[HSE06 on r2SCAN geometries] amorphous In-Zn oxide (In:Zn = 1:3), O atom (bonded to 1 In and 3 Zn at 1.88 to 2.22 Å), defect-free, quenched sample 1 (remark: such values missed their lab check; a learned potential made the glass): ¹⁷O quadrupole coupling constant (C_Q) = 2.96 MHz
[r2SCAN] amorphous In-Ga-Zn oxide (In:Ga:Zn = 1:3:6), O atom (bonded to 4 Zn; 3.04 Å from the defect) at an O vacancy (charge 0; the missing O was bonded to 1 In, 2 Ga and 1 Zn; nearest metals Ga at 1.6 Å, Ga at 1.7 Å, Zn at 1.8 Å, In at 2.8 Å and Ga at 3.2 Å) (remark: such values missed their lab check; a learned potential made the glass): ¹⁷O quadrupole coupling constant (C_Q) = -1.26 MHz, quadrupolar asymmetry parameter η_Q = 0.30